Simulation summary

We ran PBEsol on a neutral native Mg interstitial in AuMg₃N [Pm3̄m, No. 221] (40-atom supercell) (remark: doubtful) and found that its DOS near E_F (about ±0.4 eV) is 0.300 states/eV per atom.

When Al substituting for Si (6-fold site) in Ni3Si4 [R-3m] (1 in 16) is calculated with PBEsol, the DOS near E_F (about ±0.4 eV) is 0.319 states/eV per atom.

When a neutral vacancy on the Mg sublattice in AgCuIrMg₃Y₃ [P3, No. 143] (27-atom supercell) is calculated with vdW-DF-C09, the DOS near E_F (about ±0.4 eV) is 0.751 states/eV per atom.

We ran r2SCAN on a neutral Y vacancy (next to 12 Ni and 4 Y) in Y3HfNi8 [R3m] (36-atom cell) and found that its DOS near E_F (about ±0.4 eV) is 0.751 states/eV per atom.

We ran LDA on Bi₂CaIn₂Sn [Pmc2₁, No. 26] and found that its DOS near E_F (about ±0.4 eV) is 0.443 states/eV per atom.

We ran vdW-DF-cx on a substitutional Ti impurity at the Sc site (8-fold site) in Sc₅Si₃ [P6₃/mcm, No. 193] (1 out of 30) and found that its DOS near E_F (about ±0.4 eV) is 0.725 states/eV per atom.

We ran HISS on Ba2Ag3In6 [P31m] and found that its DOS near E_F (about ±0.4 eV) is 0.405 states/eV per atom.

We ran HSE06 on neutral Ge on the Zn site (site 1 of 2) in GeSb₄Zn₃ [I4̄2m, No. 121] (32-atom supercell) and found that its DOS near E_F (about ±0.4 eV) is 0.354 states/eV per atom.

We ran BEEF-vdW on Co₃Ir₃W₂ [P6̄m2, No. 187] and found that its DOS near E_F (about ±0.4 eV) is 0.716 states/eV per atom, its spin polarization ratio near the Fermi energy is 1.61 % and its largest on-site spin moment is 0.661 μB.

When a neutral vacancy on the Ta sublattice (site 2 of 2) in Hf₂Se₇Ta₂Te [Pm, No. 6] (24-atom supercell) is calculated with HSE06+D3(BJ), the DOS near E_F (about ±0.4 eV) is 0.236 states/eV per atom.

We ran r2SCAN on Y3Ag3Ga8 [C2/m] and found that its DOS near E_F (about ±0.4 eV) is 0.266 states/eV per atom.

We ran vdW-DF-cx on Pt2NiCu5 [Pmmm] and found that its DOS near E_F (about ±0.4 eV) is 0.924 states/eV per atom.

We ran LDA on CaLaPt₄ [F4̄3m, No. 216] and found that its DOS near E_F (about ±0.4 eV) is 0.593 states/eV per atom.

We ran PBEsol on Ge₃Ta₃TiV₂ [Amm2, No. 38] and found that its DOS near E_F (about ±0.4 eV) is 0.827 states/eV per atom, its spin polarization ratio near the Fermi energy is 10.32 %, its largest on-site spin moment is 0.802 μB and its mixing energy relative to TiTaGe and VTaGe in the P6̄2m structure is 17.36 meV atom⁻¹.

When Nb₂PtRh₅ [P4/mmm, No. 123] (distant pair) is calculated with WC (remark: doubtful: the average over energy may be far from the value at the Fermi level itself, and can even change the other way), the DOS near E_F (about ±0.4 eV) is 0.603 states/eV per atom.

We ran optB88-vdW on a substitutional Ru impurity at the Co site in Al₃Co₂PtZr₃ [P6̄2m, No. 189] (1 out of 6) and found that its DOS near E_F (about ±0.4 eV) is 0.609 states/eV per atom.

We ran TASK on a neutral Al vacancy (next to 8 Al and 1 Fe) in LaFeAl11 [P-1] (26-atom cell) and found that its DOS near E_F (about ±0.4 eV) is 0.393 states/eV per atom.

When Ge substituting for Ga in Ti4GaSn [P-6m2] (1 in 6) is calculated with LDA, the DOS near E_F (about ±0.4 eV) is 1.018 states/eV per atom.

When a neutral vacancy on the Se sublattice in Bi₂Ni₃Se₂ [I2₁3, No. 199] (28-atom supercell) is calculated with HSE06, the DOS near E_F (about ±0.4 eV) is 0.268 states/eV per atom.

When a substitutional P impurity at the C site (site 2 of 2) in CSi₇ [Cm, No. 8] (1 out of 4) is calculated with PBEsol (remark: doubtful: it relaxed to a cell whose proportions differ from the given one's by over 8%), the DOS near E_F (about ±0.4 eV) is 0.115 states/eV per atom.

When Cu2PdGeSe4 [I-42m] is calculated with BEEF-vdW, the DOS near E_F (about ±0.4 eV) is 0.573 states/eV per atom.

We ran PBEsol on a substitutional As impurity at the P site (4-fold site) in Cu₄LaP₃ [P4/mmm, No. 123] (1 out of 12) and found that its DOS near E_F (about ±0.4 eV) is 0.331 states/eV per atom.

When a substitutional Pd impurity at the Pt site (next to 4 Pt and 8 Ti) in Pt₃Ti₅ [Cmmm, No. 65] (1 out of 12) is calculated with LDA, the DOS near E_F (about ±0.4 eV) is 1.337 states/eV per atom.

We ran r2SCAN+SOC on a neutral native Ga interstitial in Ca₂Ga₃Ir₄Sn [P4̄m2, No. 115] (30-atom supercell) and found that its DOS near E_F (about ±0.4 eV) is 0.393 states/eV per atom.